DFT results

When CaScNi2As2 in P-3m1 is calculated with r2SCAN meta-GGA, the density is 5.550 g/cm³, the mean distance to the nearest neighbour is 2.518 Å, the lattice constant a is 3.969 Å, the lattice constant c is 7.723 Å and the mean distance from the Sc site to its 12 nearest neighbours is 2.879 Å.
We ran PBEsol+SOC on MgSn in P-6m2 (keeping the InSn lattice) (remark: doubtful) and found that its mean Fermi velocity is 11.94 10⁵ m/s.
We ran vdW-DF3-opt1 on scandium tantalate in P2_1/c and found that its volume is 11.8 Å³ per atom.
We ran rev-vdW-DF2 on PtNi2Si4 in R-3m (under 3 GPa) and found that its volume is 13.6 Å³ per atom.
We ran HSE06 hybrid DFT on NaLi2MoF6 in R-3 (+3% axial strain along [0001] at fixed cross-section) (remark: doubtful: two programs disagree under PBEsol) and found that its longest distance from F to its first shell of neighbours is 2.497 Å.
When calcium cyanamide in P6_3/mmc is calculated with HSE06 hybrid DFT, the computed smallest direct gap is 4.806 eV.
When Al2Sn4O11 in P-1 is calculated with SCAN+rVV10 (remark: doubtful), the hole mass (harmonic mean over directions) is 4.426 m_e.
We ran DFT (PBEsol) on rhombohedral silver fulminate (AgNCO) (under 8 GPa) and found that its lowest optical phonon at the zone centre (negative if imaginary) is 10.98 cm⁻¹, its mean electronic relative permittivity is 4.710, its long-wavelength refractive index (mean over directions) is 2.170 and its birefringence (extraordinary less ordinary index) is 0.550.